Simulation summary

reaction cyclo[CH(SiCl)CHCHCHCH]* → cyclo[CH(Si)CHCHCHCH]* + Cl* on Si/Ti-terminated C54-TiSi2(131) (axes a < b < c) by r2SCAN+rVV10//rev-vdW-DF2 (remark: not checked against measurements) => reaction energy with each species adsorbed separately -1.02 eV
gaseous NbO2Cl, name: chlorodioxoniobium by binary-encounter-Bethe (BEB) theory on Hartree-Fock orbitals with an ωB97M-V threshold (remark: not checked against measurements; Hartree-Fock's electronic state may differ from DFT's) => electron collisional ionisation rate coefficient in a Maxwellian plasma with kT_e = 2 eV 1.4e-16 m³/s, electron collisional ionisation rate coefficient in a Maxwellian plasma with kT_e = 3 eV 1.4e-15 m³/s, electron collisional ionisation rate coefficient in a Maxwellian plasma with kT_e = 5 eV 1.1e-14 m³/s, electron collisional ionisation rate coefficient in a Maxwellian plasma with kT_e = 10 eV 6.1e-14 m³/s
bare Mo(110) slab, surface Mo atom (bonded to 10 Mo, and to O of the adsorbate; level with the adsorbate-free surface's top heavy atom; one of 2 alike) beside intact adsorbed hexafluoroacetylacetone (enol), θ = 0.89 nm⁻² by PBEsol ΔSCF on r2SCAN+rVV10 geometries (remark: its lab check passed, but had no case like this) => E_B(Mo 3d5/2) (E_F = 0, calibrated to one experimental line) 227.73 eV, XPS chemical shift of Mo 3d5/2 from the substrate component -0.17 eV
amorphous Si3N4 with 4.3 NH2 and 4.3 NH per nm², reaction C2H7ClNSi* + H* → C2H8ClNSi at a full inhibitor layer of dichlorodimethylsilane (bound by SiMe2Cl2 + H* → SiC2H6Cl* + HCl; 2.6 per nm²), 1.16 nm² cell by transition-state theory on HSE06-D3(BJ)//r2SCAN+rVV10 (remark: r2SCAN+rVV10 missed its lab check on layers' densities and losses; its edge-sharing tetrahedra may be unusually reactive; one patch of a glass that a learned potential made; the adsorbed product is no minimum; the loss may only thin the layer; the products lie above the transition state; the slab has a lower form) => log10 of the site-normalized net reaction rate in s⁻¹ at 150 °C, with competing channels neglected -23.8, log10 of the site-normalized net reaction rate in s⁻¹ at 250 °C, with competing channels neglected -15.6, log10 of the site-normalized net reaction rate in s⁻¹ at 350 °C, with competing channels neglected -10.1, log10 of the site-normalized net reaction rate in s⁻¹ at 450 °C, with competing channels neglected -6.1
MoOI4 adsorbed on Si-terminated Mo5Si3(110) by rev-vdW-DF2 (remark: some starts fell apart, so it may be short-lived) => adsorption zero-point energy difference, adsorbed minus free state 0.03 eV, q_ads (Bader) -1.50 e, work function shift on adsorption at 1 adsorbate per 1.01 nm² 0.39 eV, highest-frequency harmonic mode of the adsorbate 675 cm^-1
peroxy linkage formed by self-trapped holes (charge state +2) in an amorphous oxide of Ga and Zn in the atomic ratio 1:5, localized within a few Å of an O site at the valence band maximum, originally coordinated by three Zn at 1.89, 1.90 and 1.92 Å by DFT-r2SCAN (remark: a learned potential made the glass; not checked against measurements, and a related check on crystals missed; one site in one model; the holes would rather be in the valence band) => trap depth E_c − E_t (+2/0) 1.65 eV, trap level E_t − E_v (+2/0) -0.26 eV
gas-phase negative ion formation via e⁻ + SnI₃ → SnI₂⁻ + I by PBE0-D3(BJ)//ωB97X-D3(BJ) (remark: not checked against measurements) => thermochemical threshold E_th(0 K) -0.76 eV
hexagonal La2O3 [P-3m1], Zn on La's site, net spin 1 μB at charge 0 and 0 μB at charge -1 by HISS (remark: the same atoms are lower as another defect; such values missed their lab check) => ΔE_rel at q = 0, initial geometry q = -1 1.14 eV, Huang–Rhys factor S for relaxation in charge state 0 from the geometry of charge state -1 41, effective phonon energy ħΩ in charge state 0, along the 0/-1 configuration coordinate 23 meV, ΔE_rel at q = -1, initial geometry q = 0 1.25 eV, Huang–Rhys factor S for relaxation in charge state -1 from the geometry of charge state 0 42, effective phonon energy ħΩ in charge state -1, along the 0/-1 configuration coordinate 25 meV
bare Rh(111) slab, N atom (bonded to O and N, and to Rh of the surface) of intact adsorbed N2O, θ = 1.01 nm⁻² by RPBE ΔSCF on r2SCAN+rVV10 geometries (remark: not checked against measurements; at best metastable, as a reacted form is lower) => core-level N 1s binding-energy shift (relative to N bonded to N and O in gaseous N2O, after adding the adsorbate-free surface's work function) -6.37 eV
formation of [Ti(H₂PO₂)(OH)₃(H₂O)₂] from [Ti(OH)₄(H₂O)₂], H₂PO₂⁻ and H⁺ in aqueous solution with release of H₂O, ligand, in any protonation state: hypophosphite by ωB97M-V/SMD//B3LYP-D4 with no outer waters and a literature proton hydration energy (remark: not checked against measurements, and ωB97M-V/SMD's mean absolute error on binding constants is 8.1 log units) => decimal logarithm of the equilibrium constant K at 25 °C 10.0, standard Gibbs free energy of reaction at 25 °C -57.3 kJ/mol
the reaction CHNC(CH3)NC* → CNC(CH3)NC* + H* on Ru(10-15) by harmonic transition-state theory on rev-vdW-DF2 (remark: this method missed its lab check on barriers) => 200 °C forward rate constant, log10(k/s⁻¹) 9.9, 300 °C forward rate constant, log10(k/s⁻¹) 10.7, 400 °C forward rate constant, log10(k/s⁻¹) 11.2, log10 of the reverse rate constant in s⁻¹ at 300 °C, per site at unit coverages 4.9
hydroxylated α-cristobalite SiO₂(101) (single silanols, 4.9 OH/nm²), O atom (in BClHO; bonded to H and B; accepting an H bond from O, donating an H bond to O) of the adsorbed product of the step O-BCl2* + H2O → O-BCl(OH)* + HCl (earlier: BCl3 binds at O-H and loses Cl as HCl), θ = 0.61 nm⁻² by HSE06 ΔSCF on r2SCAN+rVV10 geometries (remark: not checked against measurements; the product may have lower forms) => XPS chemical shift of O 1s vs. O bonded to 2 H in H₂O(g) -1.12 eV
Al₂O₃ (amorphous, 7.2 surface F per nm²), surface Al atom (bonded to 2 F and 2 O, and to C of the adsorbate; 1.0 Å below the adsorbate-free surface's top heavy atom) beside intact adsorbed InMe3, θ = 0.90 nm⁻² by r2SCAN+rVV10 (remark: one small patch, and a learned potential made the glass; the surface is metastable, as it has a lower form; at best metastable, as a reacted form is lower; a bond of the surface opens) => shortest Al–F bond length 1.75 Å, d_max(Al–F) 1.94 Å, shortest Al–O bond length 1.76 Å, d_max(Al–O) 1.91 Å, Al–C(ads) bond length 2.03 Å
clean (100)-oriented TiN surface, MoO2Br2 adsorbed on a full inhibitor layer of bis(dimethylamino)dimethylsilane (bound by SiMe2(NMe2)2 → SiC4H12N* + C2H6N*; 1.1 per nm²), less one molecule per cell,, 1.78 nm² of surface per supercell by optB88-vdW//r2SCAN+rVV10 (remark: not checked against measurements; its electronic state is in doubt) => adsorption energy for molecular (undissociated) adsorption, negative if favorable -4.59 eV
S at the Σ19 (331)[1-10] symmetric tilt grain boundary in fcc Cu, interstitial solute, 3.59×10¹⁴ atoms/cm² by r2SCAN + Landauer transport (remark: this method missed its lab check on pure metals' clean boundaries; the solute changed the boundary's structure; may not be converged) => change in specific resistance relative to the clean grain boundary 0.185 fΩ m², area-normalized resistance 0.440 fΩ m², mean electron reflectivity 33.7 %, G/A (Landauer) 0.7666 ×10¹⁵ S/m²
F transfer from adsorbed Al(N(CH₃)₂)2F to the Al-terminated RuAl(100) surface to leave adsorbed Al(N(CH₃)₂)2 by harmonic transition-state theory on RPBE//rev-vdW-DF2 => 200 °C forward rate constant, log10(k/s⁻¹) 2.2, 300 °C forward rate constant, log10(k/s⁻¹) 4.2, 400 °C forward rate constant, log10(k/s⁻¹) 5.6, log10 of the reverse rate constant in s⁻¹ at 300 °C, per site at unit coverages 9.3, log10 of the reaction probability per incident gas molecule at 300 °C -0.2